First-principles data

* F-43m LiZnN(110) on Fd-3m Si(110), fit 2: r²SCAN+rVV10 with HSE06 band edges ΔEv (LiZnN relative to Si) -0.692 eV, ΔEc (LiZnN relative to Si) 0.0913 eV
* Ca2Sn(001)/BiGaO3(001) heterojunction, coincidence cell 2: r²SCAN+rVV10 with HSE06 band edges ΔEv (Ca2Sn relative to BiGaO3) 2.92 eV, ΔEc (Ca2Sn relative to BiGaO3) 0.360 eV
* LaYO3(001)/SrAs(10-10) heterojunction: r²SCAN+rVV10 with HSE06 band edges ΔEv (LaYO3 relative to SrAs) -2.48 eV, ΔEc (LaYO3 relative to SrAs) 3.30 eV
* Ca2Al2O5(010)/tetragonal HfO2(100) heterojunction: r²SCAN+rVV10 with HSE06 band edges ΔEv (Ca2Al2O5 relative to HfO2) 0.417 eV, ΔEc (Ca2Al2O5 relative to HfO2) -0.599 eV
* I-42m Cu2CdSiTe4(001) on I-42d CuPN2(101): r²SCAN+rVV10 with HSE06 band edges ΔEv (Cu2CdSiTe4 relative to CuPN2) 0.883 eV, ΔEc (Cu2CdSiTe4 relative to CuPN2) -1.27 eV
* Ga2AsP(100) [zincblende (110)]/BaSnO3(100) heterojunction: r²SCAN+rVV10 with HSE06 band edges ΔEv (Ga2AsP relative to BaSnO3) 2.42 eV, ΔEc (Ga2AsP relative to BaSnO3) 1.60 eV
* MgTi2O5(110)/SrCO3(101) heterojunction: r²SCAN+rVV10 with HSE06 band edges ΔEv (MgTi2O5 relative to SrCO3) -0.691 eV, ΔEc (MgTi2O5 relative to SrCO3) -2.64 eV
* Fm-3m PbS(100) on P4/nmm SrHBr(001): r²SCAN+rVV10 with HSE06 band edges ΔEv (PbS relative to SrHBr) 2.51 eV, ΔEc (PbS relative to SrHBr) -1.82 eV
* P-3m1 BaMg2Bi2(10-11) on Pmn21 AgCu2PS4(010): r²SCAN+rVV10 with HSE06 band edges ΔEv (BaMg2Bi2 relative to AgCu2PS4) 1.99 eV, ΔEc (BaMg2Bi2 relative to AgCu2PS4) 0.0661 eV
* CaSe(100)/Lu2SiO5(10-1) heterojunction: r²SCAN+rVV10 with HSE06 band edges ΔEv (CaSe relative to Lu2SiO5) 2.79 eV, ΔEc (CaSe relative to Lu2SiO5) -0.882 eV
* NaMgAs(001)/InGaSb2(001) [zincblende (100)] heterojunction: r²SCAN+rVV10 with HSE06 band edges ΔEv (NaMgAs relative to InGaSb2) -1.09 eV, ΔEc (NaMgAs relative to InGaSb2) 0.556 eV
* Pa-3 MgTe2(100) on Cmc21 Si2N2O(110): r²SCAN+rVV10 with HSE06 band edges ΔEv (MgTe2 relative to Si2N2O) 1.82 eV, ΔEc (MgTe2 relative to Si2N2O) -3.09 eV
* Cu2ZnSiS4(110)/NaI(100) heterojunction: r²SCAN+rVV10 with HSE06 band edges ΔEv (Cu2ZnSiS4 relative to NaI) 0.917 eV, ΔEc (Cu2ZnSiS4 relative to NaI) -0.851 eV
* KNdTe2(0001)/Pb2OClF(111) heterojunction: r²SCAN+rVV10 with HSE06 band edges (remark: 4f levels left out) ΔEv (KNdTe2 relative to Pb2OClF) 1.81 eV, ΔEc (KNdTe2 relative to Pb2OClF) 0.0672 eV
* Pm-3m RbGeI3(110) on Fd-3m Si(100), fit 2: r²SCAN+rVV10 with HSE06 band edges ΔEv (RbGeI3 relative to Si) 1.05 eV, ΔEc (RbGeI3 relative to Si) 0.290 eV
* I41/a SrMoO4(001) on F-43m GaAs(100): r²SCAN+rVV10 with HSE06 band edges ΔEv (SrMoO4 relative to GaAs) -4.43 eV, ΔEc (SrMoO4 relative to GaAs) -0.549 eV
* cubic Pr2O3(110)/Si(110) heterojunction: r²SCAN+rVV10 with HSE06 band edges (remark: 4f levels left out) ΔEv (Pr2O3 relative to Si) -3.17 eV, ΔEc (Pr2O3 relative to Si) 0.762 eV; vs experiment: the interface of Si with Pr2O3: valence band offset = 1.1 eV (in size, film, epitaxial on Si(001), approximate value), conduction band offset = 1.1 eV (Pr2O3's edge is the higher)
* CuAlS2(110)/CaF2(110) heterojunction: r²SCAN+rVV10 with HSE06 band edges ΔEv (CuAlS2 relative to CaF2) 4.73 eV, ΔEc (CuAlS2 relative to CaF2) -1.63 eV
* BaZnOS(010)/Si(111) heterojunction, coincidence cell 2: r²SCAN+rVV10 with HSE06 band edges ΔEv (BaZnOS relative to Si) -2.18 eV, ΔEc (BaZnOS relative to Si) 0.0872 eV
* SrGd2O4(001)/P2O5(100) heterojunction: r²SCAN+rVV10 with HSE06 band edges (remark: 4f levels left out) ΔEv (SrGd2O4 relative to P2O5) 5.07 eV, ΔEc (SrGd2O4 relative to P2O5) 2.55 eV
* tetragonal GeO2(100)/BaO(100) heterojunction: r²SCAN+rVV10 with HSE06 band edges ΔEv (GeO2 relative to BaO) -3.32 eV, ΔEc (GeO2 relative to BaO) -2.80 eV
* CaH2(001)/hexagonal MoTe2(0001) heterojunction: r²SCAN+rVV10 with HSE06 band edges ΔEv (CaH2 relative to MoTe2) -0.324 eV, ΔEc (CaH2 relative to MoTe2) 2.60 eV
* Fm-3m Rb2S(110) on P63mc ZnO(11-20), fit 2: r²SCAN+rVV10 with HSE06 band edges ΔEv (Rb2S relative to ZnO) 1.62 eV, ΔEc (Rb2S relative to ZnO) 2.06 eV
* CaF2(110)/PbSb2O6(11-20) heterojunction: r²SCAN+rVV10 with HSE06 band edges ΔEv (CaF2 relative to PbSb2O6) -2.97 eV, ΔEc (CaF2 relative to PbSb2O6) 3.31 eV
* SrMg2Bi2(0001)/VFeSb(110) heterojunction: r²SCAN+rVV10 with HSE06 band edges ΔEv (SrMg2Bi2 relative to VFeSb) 0.786 eV, ΔEc (SrMg2Bi2 relative to VFeSb) -0.0942 eV
* I4/mmm KrF2(112) on Pm-3m BaSnO3(110): r²SCAN+rVV10 with HSE06 band edges ΔEv (KrF2 relative to BaSnO3) -1.63 eV, ΔEc (KrF2 relative to BaSnO3) 0.433 eV
* rhombohedral Al2O3(0001)/InAs(111)A heterojunction: r²SCAN+rVV10 with HSE06 band edges ΔEv (Al2O3 relative to InAs) -4.36 eV, ΔEc (Al2O3 relative to InAs) 3.54 eV
* rhombohedral MoS2(0001)/GaSb(111)A heterojunction: r²SCAN+rVV10 with HSE06 band edges ΔEv (MoS2 relative to GaSb) -0.536 eV, ΔEc (MoS2 relative to GaSb) 0.260 eV
* Cmcm InVO4(011) on Pm-3m PbTiO3(100): r²SCAN+rVV10 with HSE06 band edges ΔEv (InVO4 relative to PbTiO3) -1.92 eV, ΔEc (InVO4 relative to PbTiO3) 0.0212 eV
* F-43m BN(110) on P21/m V2O5(001): r²SCAN+rVV10 with HSE06 band edges ΔEv (BN relative to V2O5) 1.53 eV, ΔEc (BN relative to V2O5) 4.49 eV
* Bi2O2Se(103)/SnNb2O6(11-1) heterojunction: r²SCAN+rVV10 with HSE06 band edges ΔEv (Bi2O2Se relative to SnNb2O6) -0.261 eV, ΔEc (Bi2O2Se relative to SnNb2O6) -1.79 eV
* MoO3(100)/BaB2Se6(001) heterojunction: r²SCAN+rVV10 with HSE06 band edges ΔEv (MoO3 relative to BaB2Se6) -2.64 eV, ΔEc (MoO3 relative to BaB2Se6) -2.03 eV